TiO₂ in the rutile structure with La on 1 of the Ti sites and Cl on 1 of the O sites in 16 formula units (lowest-energy config. found, zero-stress cell, s.g. Cm, ideal-rutile axes a ≤ b, monodomain, const. strain, 0 K) was studied in PBEsol (remark: the same calculation in r2SCAN+rVV10 missed its lab check; the rutile cell can't hold a distortion that may lower it; a very soft mode makes the permittivity uncertain along one axis; functionals disagree on whether it's polar; the cell is polar, so this may be a frozen ferroelectric's response; its symmetry isn't settled; undoped rutile TiO2 comes out much too soft), where its lower bound on the mean static permittivity equals 120, its lower bound on the static permittivity along a equals 130, its lower bound on the static permittivity along b equals 130 and its static dielectric constant along c equals 99.0.